According to TASK, O interstitial near the m-HfO2(001)/a-SiO2 interface (2.3 Å into the monoclinic HfO2 from interface 2, bonded to 3 Hf at charge 0, bonded to 3 Hf at charge -2) (remark: one site in one model; a metastable level in HSE06; the defect moves or rebonds away from this site; the same calculation in HSE06 missed its lab check) has a (0/-1) charge transition level above the VBM of monoclinic HfO2 of 1.48 eV.